Calculated properties

PET-OMat-S (machine-learned potential) predicts that indium monoarsenide (Pa3̄) has a B0 of 46 GPa. Measurements on InAs (F-43m) find a bulk modulus of 57.94 GPa. PET-OMAD-S (machine-learned potential) gives TlRhS₂ (thallium rhodium sulfide) (R3m) a B0 of 68 GPa.